Calculated properties

HSE06 hybrid DFT run on MgCd2S3 in No. 156 (remark: without LO-TO splitting) finished: highest-frequency Γ mode without LO–TO splitting = 376 cm-1